DFT results

1. Ga2AlBN4 (P-42m, no. 111): PBEsol lattice constant a 4.253 Å, lattice constant c 4.240 Å, density 5.051 g/cm³, mean distance to the nearest neighbour 1.741 Å, shortest distance from Al to its first shell of neighbours 1.886 Å, longest distance from Al to its first shell of neighbours 1.886 Å
2. hexagonal lanthanum(III) chloride, under biaxial strain of -4.5% in the (0001) plane: PBEsol lattice constant a 7.093 Å, lattice constant c 4.485 Å, density 4.168 g/cm³, mean distance to the nearest neighbour 2.832 Å, shortest distance from Cl to its first shell of neighbours 2.832 Å, longest distance from Cl to its first shell of neighbours 2.944 Å [experiment: unstrained LaCl3 (P63/m): density 3.86 g/cm³ (single crystal); unstrained LaCl3 (hexagonal, P63/m): a = 7.483, c = 4.364 Å]
3. B4 zinc(II) oxide, pressure: 4 GPa: PBEsol lattice constant a 3.204 Å, lattice constant c 5.171 Å, density 5.879 g/cm³, mean distance to the nearest neighbour 1.953 Å, shortest distance from Zn to its first shell of neighbours 1.953 Å, longest distance from Zn to its first shell of neighbours 1.960 Å [experiment: ZnO (wurtzite, P63mc) at ambient pressure: a = 3.249, c = 5.207 Å (300 K); ZnO (zincite, P63mc) at ambient pressure: density 5.606 g/cm³]
4. cubic calcium fluoride: PBEsol lattice constant a 5.425 Å, density 3.248 g/cm³, mean distance to the nearest neighbour 2.349 Å [experiment: a = 5.46 Å (fluorite, 298 K), density 3.1792 g/cm³ (fluorite, X-ray)]